Simulation summary

At the HSE06 on r2SCAN geometries level, an O atom (bonded to 2 Ga and 2 Zn; 3.95 Å from the defect) at an O vacancy (charge 0; the missing O was bonded to 2 In, 1 Ga and 1 Zn; nearest metals Zn at 1.8 Å, In at 1.9 Å, In at 2.7 Å, Ga at 3.3 Å and Ga at 3.5 Å) in amorphous InGaZnO4 generated with a cooling rate of 270 K/ps (remark: such values missed their lab check; a learned potential made the glass; includes a lasting rearrangement of the glass; the sign means little, as η is near 1) shows a NQCC C_Q for ¹⁷O of 2.88 MHz. According to DFT-r2SCAN, HfO2 in P21/c, #14 (baddeleyite structure, axes a < b < c, β = 100°, in tension along [101], other stresses relaxed) (remark: on a k-mesh that may miss the band edges) has a calculated bandgap under a tensile strain of 5.6% of 4.93 eV, a calculated bandgap under a tensile strain of 6.2% of 5.00 eV and a calculated bandgap under a tensile strain of 7.5% of 5.11 eV. At the PBE0-D3(BJ)//ωB97X-D3(BJ) level, the reaction ScCl3(C2H4)(g) + e⁻ → ScCl2(C2H4)⁺(g) + Cl(g) + 2e⁻ (remark: not checked against measurements) shows a thermochemical threshold E_th(0 K) of 11.57 eV. At the DFT-PBEsol level, random vacancies on the Ta sublattice of TaC in Fm-3m, #225 (2.9 per 100 lattice sites, or 6% of the Ta sites) shows a density of 13.9 g cm⁻³ and a (V − V_perfect)/V_perfect at equal number of lattice sites (uncertainty ≥ 0.5 pp) of -0.7 %. At the DFT-r2SCAN level, Ga on the Al site (GaAl) in α-Al2O3 (net spin 1 μB at charge -1 and 0 μB at charge -2) (remark: one charge is never the lowest (negative U); such values missed their lab check) shows a Franck–Condon relaxation energy in charge state -1 after a vertical transition from charge state -2 of 1.66 eV, a Huang–Rhys factor in charge state -1, starting from the geometry of charge state -2 of 38, a ħΩ (charge -1, -1/-2 configuration coordinate) of 37 meV, a ħΩ (charge -2, -1/-2 configuration coordinate) of 38 meV and an emission FWHM at 0 K for hole capture in charge state -2 of 0.70 eV. According to RPBE, a Si dangling bond (backed by three C) near the interface of Al2O3 on 4H-SiC(0001) (0.8 Å into the 4H-SiC from interface 1, the Si face, (0001), of 4H-SiC against Al2O3, total charge 0, reaction: Si-H → bare Si + H in a nearby bond) (remark: one path at one site in one model; the bonds that change differ from those named; the same calculation in HSE06 missed its lab check) has an activation barrier in the forward direction of 4.05 eV, an E_TS − E_FS of 0.42 eV and a reaction energy, ΔE of 3.63 eV. According to ωB97M-V//r2SCAN+rVV10, the reaction Zn* + 2 Cl* + Hacac(g) → Zn vacancy + ZnCl(acac)(g) + HCl(g) at a top Zn atom (originally bonded to 4 Cl) on δ-ZnCl2(100) (1.82 nm² cell) (remark: r2SCAN+rVV10 missed its lab check on which materials etch) has an overall reaction energy, normalized per atom removed of 2.58 eV. According to transition-state theory on rev-vdW-DF2//r2SCAN+rVV10, the reaction [C4H10O2Si]H* + Ru(EtCp)2 → [C4H10O2Si]Ru(EtCp)* + EtCpH (Ru(EtCp)2 = bis(ethylcyclopentadienyl)ruthenium) at a full inhibitor layer of butyltrihydroxysilane (bound by Si(nBu)(OH)3 + H* → SiC4H11O2* + H2O; 2.8 per nm²) on a-SiO2 slab with 4.1 surface OH per nm² (1.45 nm² cell, gas at 10 Pa) (remark: not checked against measurements; one patch of a glass that a learned potential made; the slab has a lower form; with estimated vibrations) has an activation energy for reaction out of the adsorbed state from the Arrhenius equation at 250 °C of 1.90 eV, a log10 of the forward rate constant from the adsorbed state (s⁻¹) at 250 °C of -7.3, a log10 of the reverse rate constant in s⁻¹ at 250 °C of 4.8, an E_A (Arrhenius) for volatile product desorption at 250 °C of 1.46 eV, a log10[k_des(product) (s⁻¹)] at 250 °C of 3.6 and a base-10 logarithm of the reactive sticking coefficient, 250 °C of -20.4. According to r2SCAN+rVV10, the reaction Si-C + H2O → Si-OH + H-C of one molecule with one Si-C bond in amorphous silicon oxycarbide with 9% C and no H (modelled as Si42C10O64) (at the bond with the lowest transition state found) (remark: barely checked against measurements; the glass is a bond-switching model; probably about 0.2 eV too low, to judge by coupled cluster on molecules) has a reaction barrier measured from the molecule's most stable state beside the bond of 0.74 eV. According to PBE0-D3(BJ) on r2SCAN+rVV10 geometries, the reaction Si-O + H2O → Si-OH + H-O of one molecule with one Si-O bond in MgSiO3 glass (at one 1.61 Å bond picked as typical, with the attacked Si bonded to 4 O, and the leaving O to 1 Si and 3 Mg at angles of 82°, 99° and 113° to the bond) (remark: the same calculation in r2SCAN+rVV10 missed its lab check on reaction energies; a learned potential made the glass; other bonds change too; the search is unsure in glasses with a metal; the attacked bond doesn't fully break) has an overall reaction energy from the free gas molecule and guest-free glass to the product (negative if downhill) of 0.95 eV. At the PBEsol ΔSCF on r2SCAN+rVV10 geometries level, an N atom (in C4H12N2Sn; bonded to 2 C and Sn; N-C 1.45 Å, N-Sn 2.02 Å) of reacted Sn(NMe2)4 (split into C4H12Cl2N2Sn (with Cl2 from the slab, with no bond to the surface) and 2 × C2H6N (on Si)) on Si(100)-(2×1), with one Cl on each dimer atom (coverage 0.85 per nm²) (remark: not checked against measurements; other products may be lower) shows a N 1s CLS w.r.t. N coordinated to 2 C and 1 Sn in a free Sn(NMe2)4 molecule of -0.06 eV. According to r2SCAN+rVV10 + transition-state theory with a kT/h prefactor, a regular Hf-O bond near the interface of orthorhombic Hf0.5Zr0.5O2(100) on amorphous SiO2 (0.2 Å into the orthorhombic Hf0.5Zr0.5O2 from interface 1, total charge 0, reaction: among the atoms of Hf-O + H2O, a step that breaks Hf-O, O-Si and O-H and forms O-H) (remark: one path at one site in one model; a more direct path may be much lower; not checked against measurements) has a log10 k_f (k_f in s⁻¹, ZPE-corrected) at 125 °C of 2.5, a log10 k_f (k_f in s⁻¹, ZPE-corrected) at 400 °C of 7.0, a base-10 logarithm of the reverse rate constant (s⁻¹) including zero-point energy at 125 °C of 5.4 and a base-10 logarithm of the reverse rate constant (s⁻¹) including zero-point energy at 400 °C of 8.7.